Calculated properties

monoclinic ZrO2 (P21/c), Mg on Zr's site, charge -1, spin 1/2, about C1 symmetry, nucleus: Zr with 7 O at 2.03 to 2.25 Å, 2.2 Å from the atom with the most spin
functional: HSE
remark: this charge is never the stable one; the isotropic part lacks core polarization
axial ⁹¹Zr hyperfine coupling b (A∥ = a + 2b): 0.69 MHz